When a shorted capacitor of polar (Pca21) Hf0.5Zr0.5O2 (001) between Mo(110) electrodes (8 cation planes thick, ordered alloy, bcc Mo strained to fit the film, single domain, polarization counted from cubic fluorite, with Sn in place of all the outermost cations at its top interface, polarized toward the top interface, at the interface that the polarization points toward) is calculated with r2SCAN+rVV10 (remark: not checked against measurements; an interface reacted), the d_int (last cation plane of the film to first plane of the electrode) is 2.78 Å, the rumpling of the electrode's first atomic plane is 0.36 Å, the total Bader charge in the interface-side half of the electrode slab is 5.81 e/nm², the mean O Bader charge (outermost O sites of the film) is -1.16 e and the height of the film's outermost O atom relative to its last cation plane is 1.56 Å.